We ran DD-PBE0 on HSE06 geometries on F on O's site next to Si on Hf's site in HfO2 (Pca21) (charge 0, spin 1/2, on the O site with 3 Hf at a mean 2.10 Å, about C1 symmetry, nucleus: Si with 3 O at 1.69 to 1.72 Å, part of the defect and with the most spin) (remark: this charge is never the stable one; the electron may be partly the host's own) and found that its net spin on the atom (in its Voronoi cell) is 0.595 electrons. When a substitutional Pt dopant adjacent to a substitutional Sn dopant in diamond cubic Si (Fd-3m) (charge -1, spin 1/2, about C1 symmetry, nucleus: Pt with 3 Si at 2.31 Å and 1 Sn at 2.56 Å, part of the defect and with the most spin) is calculated with HSE06 (remark: sensitive to the k-mesh), the net spin on the atom (in its Voronoi cell) is 0.232 electrons, the net s spin on the atom (in its PAW sphere) is -0.001 electrons, the net p spin on the atom (in its PAW sphere) is 0.027 electrons and the net d spin on the atom (in its PAW sphere) is 0.070 electrons. When substitutional vanadium on the Si site adjacent to a Si vacancy in 4H-SiC (P63mc) (4H polytype, charge -2, spin 1/2, on the hexagonal site of Si and the quasi-cubic site of Si, about C1 symmetry, nucleus: Si with 4 C at 1.83 to 1.91 Å, 1.83 Å from the atom with the most spin, the lower in isotropic coupling's size of 2 such) is calculated with r²SCAN on HSE06 geometries (remark: the ground state is unsure), the net spin on the atom (in its Voronoi cell) is 0.003 electrons. We ran r²SCAN on HSE06 geometries on substitutional Ti on the Hf site in zircon-type HfSiO4 (charge -1, spin 1/2, about D2d symmetry, nucleus: O with 1 Si at 1.63 Å and 2 Hf at 2.11 to 2.25 Å, 4.35 Å from the atom with the most spin, mean of 8 alike) and found that its net spin on the atom (in its Voronoi cell) is 0.000 electrons.